Calculated properties

DFT (r2SCAN) predicts that Pd substituting for Au in BaAuSn3 in I4mm (1 in 5) has a D(E) averaged from about 0.4 eV below to about 0.4 eV above EF of 0.288 states/eV per atom. BEEF-vdW predicts that a nanosheet of InSeF in C2/m, no. 12 (1 ML) (remark: doubtful: it includes the strain energy of another functional's geometry) has an E_form of -1.37 eV/atom. hybrid DFT (HSE06) gives Sc3Si in Pnma, no. 62 a calculated band-gap energy of 0.00 eV. hybrid DFT (HSE06) predicts that the neutral H interstitial in Sr2Ir3CuGa4 in P-4m2, no. 115 (30-atom supercell, referenced to the pure elements) (remark: doubtful: it includes the strain energy of another functional's geometry) has a formation energy of 0.02 eV. hybrid DFT (HSE06) predicts that a Mn substitutional on Cu (5-fold site) in Sr2MgCu3As4 in C222, no. 21 (sublattice concentration 1/9) (remark: doubtful) has a spin polarization near the Fermi level of -10.01 %. AM05 predicts that a neutral vacant Nb site (site 1 of 2) in ZrNb2N3 in R32, no. 155 (48-atom host supercell) has a D(E) averaged from about 0.4 eV below to about 0.4 eV above EF of 0.363 states/eV per atom. hybrid DFT (HSE06) gives MgCdHg2Se4 in P-1, no. 2 (remark: doubtful: it includes the strain energy of another functional's geometry) an enthalpy of mixing ΔH_mix from the C2/c end members MgHgSe2 and CdHgSe2 of -0.287 meV/atom. r2SCAN+SOC predicts that a Mo substitutional on Zr (7-fold site) in Zr5InPb3 in P63/mcm, no. 193 (sublattice concentration 1/20) (remark: doubtful: it includes the strain energy of another functional's geometry) has a substitution energy E_sub of 2.10 eV. r2SCAN+rVV10 gives a neutral Ta-on-Mo antisite (site 2 of 2) in Ta2Mo2S7Te in P3m1 (36-atom cell) a D(E) averaged from about 0.4 eV below to about 0.4 eV above EF of 0.469 states/eV per atom. SCAN+rVV10 predicts that the neutral H self-interstitial in CoC4N2H8O4 in C2/m, no. 12 (38-atom host supercell) has a cell spin magnetic moment of 5 Bohr magnetons and a largest local magnetic moment (spin contribution) of 2.638 Bohr magnetons. PBEsol+DMFT gives Zr2CrN3 in Immm a largest persistent d-electron local moment in the paramagnet of 2.409 Bohr magnetons and a largest instantaneous d-shell magnetic moment of 2.821 Bohr magnetons. HISS gives the (10-10) surface plane of Y3Rh2Au3 in P-62m, no. 189 (12.3 Å thick film) (remark: doubtful: it includes the strain energy of another functional's geometry) a surface energy γ of 1.50 J m⁻².